Computed values

According to G0W0@r²SCAN (with r²SCAN's spin-orbit coupling added), CsCl-type CsF (Pm-3m) has a calculated least direct gap by G0W0 with spin-orbit coupling of 9.81 eV and a calculated excess of the least direct gap over the band gap by G0W0 with spin-orbit coupling of 0.00 eV.

According to G0W0@r²SCAN (with r²SCAN's spin-orbit coupling added), TlSe-type InS2Tl has a calculated least direct gap by G0W0 with spin-orbit coupling of 1.66 eV and a calculated excess of the least direct gap over the band gap by G0W0 with spin-orbit coupling of 0.00 eV.

According to G0W0@r²SCAN (with r²SCAN's spin-orbit coupling added), monoclinic O6SbScSr2 has a calculated least direct gap by G0W0 with spin-orbit coupling of 6.58 eV and a calculated excess of the least direct gap over the band gap by G0W0 with spin-orbit coupling of 0.00 eV.

At the G0W0@r²SCAN (with r²SCAN's spin-orbit coupling added) level, F3MgTl fluoroperovskite shows a calculated least direct gap by G0W0 with spin-orbit coupling of 6.89 eV and a calculated excess of the least direct gap over the band gap by G0W0 with spin-orbit coupling of 0.07 eV.

At the G0W0@r²SCAN (with r²SCAN's spin-orbit coupling added) level, Cl3RbSr (Pnma) shows a calculated least direct gap by G0W0 with spin-orbit coupling of 8.26 eV and a calculated excess of the least direct gap over the band gap by G0W0 with spin-orbit coupling of 0.00 eV.

According to G0W0@r²SCAN (with r²SCAN's spin-orbit coupling added), BiF6Rb (R-3) has a calculated least direct gap by G0W0 with spin-orbit coupling of 7.57 eV and a calculated excess of the least direct gap over the band gap by G0W0 with spin-orbit coupling of 0.15 eV.

According to G0W0@r²SCAN (with r²SCAN's spin-orbit coupling added), fluorite-type F2Pb has a calculated least direct gap by G0W0 with spin-orbit coupling of 6.87 eV and a calculated excess of the least direct gap over the band gap by G0W0 with spin-orbit coupling of 0.15 eV.

According to G0W0@r²SCAN (with r²SCAN's spin-orbit coupling added), F5Lu3SSe (R3m) has a calculated least direct gap by G0W0 with spin-orbit coupling of 4.17 eV and a calculated excess of the least direct gap over the band gap by G0W0 with spin-orbit coupling of 0.00 eV.

According to G0W0@r²SCAN (with r²SCAN's spin-orbit coupling added), F4Hg2Pb (P4/nmm) has a calculated least direct gap by G0W0 with spin-orbit coupling of 4.40 eV and a calculated excess of the least direct gap over the band gap by G0W0 with spin-orbit coupling of 0.58 eV.

According to G0W0@r²SCAN (with r²SCAN's spin-orbit coupling added), Cl6Cs2LuNa (P-3m1) has a calculated least direct gap by G0W0 with spin-orbit coupling of 8.51 eV and a calculated excess of the least direct gap over the band gap by G0W0 with spin-orbit coupling of 0.07 eV.

According to G0W0@r²SCAN (with r²SCAN's spin-orbit coupling added), Ba2GeSe4 (P2_1/m) has a calculated least direct gap by G0W0 with spin-orbit coupling of 2.89 eV and a calculated excess of the least direct gap over the band gap by G0W0 with spin-orbit coupling of 0.00 eV.

At the G0W0@r²SCAN (with r²SCAN's spin-orbit coupling added) level, Cs3F6Tl (R-3) shows a calculated least direct gap by G0W0 with spin-orbit coupling of 7.64 eV and a calculated excess of the least direct gap over the band gap by G0W0 with spin-orbit coupling of 0.42 eV.

According to G0W0@r²SCAN (with r²SCAN's spin-orbit coupling added), TlNO2 (C2/c) has a calculated least direct gap by G0W0 with spin-orbit coupling of 4.80 eV and a calculated excess of the least direct gap over the band gap by G0W0 with spin-orbit coupling of 0.24 eV.

At the G0W0@r²SCAN (with r²SCAN's spin-orbit coupling added) level, SrBiO2Cl (P21/m) shows a calculated least direct gap by G0W0 with spin-orbit coupling of 5.57 eV and a calculated excess of the least direct gap over the band gap by G0W0 with spin-orbit coupling of 0.40 eV.

According to G0W0@r²SCAN (with r²SCAN's spin-orbit coupling added), Fr2CsScBr6 (Fm-3m) has a calculated least direct gap by G0W0 with spin-orbit coupling of 6.48 eV and a calculated excess of the least direct gap over the band gap by G0W0 with spin-orbit coupling of 0.07 eV.

According to G0W0@r²SCAN (with r²SCAN's spin-orbit coupling added), Ni2In-type F2Sr has a calculated least direct gap by G0W0 with spin-orbit coupling of 10.28 eV and a calculated excess of the least direct gap over the band gap by G0W0 with spin-orbit coupling of 0.00 eV.